First-principles data

When monoclinic ZrW2MoSe5S3 (space group Pm, #6) is calculated with rSCAN (remark: doubtful: it includes the strain energy of another functional's geometry), the E_form is -0.9 eV atom⁻¹.

When the (010) orthorhombic Fe5Zn surface (space group Cmmm, #65) (d_slab = 11.8 Å) is calculated with r²SCAN, the electronic density of states near the Fermi level (within about 0.2 eV) is 0.622 states/eV per atom, the DOS spin polarization near E_F is -48.78 % and the largest single-site spin moment (m_max) is 2.911 μ_B.

We ran r²SCAN on a neutral Al vacancy (site 1 of 2) in Nb12Al3Sn (space group Pmmm) (32-atom cell, from the pure elements) and found that its formation enthalpy is 4.1 eV.

We ran MGGAC on Cd substituting for Zn (site 1 of 5) in HgZn5S4Se2 (space group P1) (1 in 10) and found that its calculated maximum gap around the Fermi energy is 2.045 eV and its calculated E_gap (HOMO-LUMO) is 2.045 eV.